SnGe3 [Pmm2], (110) surface, 3.5 Å film, hydrogen-capped by PBEsol → surface formation energy with respect to the bulk and H2 molecules 0.422 J/m²
Ge5Si [P-62m], (10-11) surface, 8.8 Å film, hydrogen-capped by PBEsol → surface formation energy with respect to the bulk and H2 molecules 0.371 J/m²
ordered Si0.5Sn0.5 (110) surface [I213], 10.1 Å film, hydrogen-capped by LDA (remark: doubtful: it includes the strain energy of another functional's geometry) → surface formation energy with respect to the bulk and H2 molecules 0.276 J/m²
ordered Sn0.25Si0.25Ge0.5 (110) surface [Imm2], 11.8 Å film, hydrogen-capped by r2SCAN+rVV10 (remark: doubtful: it includes the strain energy of another functional's geometry) → surface formation energy with respect to the bulk and H2 molecules 0.421 J/m²
SnSi2Ge3 (100) surface [C2/m], 17.2 Å film, hydrogen-capped by LAK (remark: doubtful: it includes the strain energy of another functional's geometry) → surface formation energy with respect to the bulk and H2 molecules 0.401 J/m²
SnGe2 (001) surface [I41/amd], 9.0 Å film, hydrogen-capped by LDA → surface formation energy with respect to the bulk and H2 molecules 0.192 J/m²
ordered Sn0.5Ge0.25Si0.25 (010) surface [Ama2], 12.1 Å film, hydrogen-capped by HSE06 (remark: doubtful: it includes the strain energy of another functional's geometry) → surface formation energy with respect to the bulk and H2 molecules 0.474 J/m²
ordered Sn0.5Ge0.5 (001) surface [P21], 15.1 Å film, hydrogen-capped by PET-OMat-S (machine-learned potential) → surface formation energy with respect to the bulk and H2 molecules 0.583 J/m²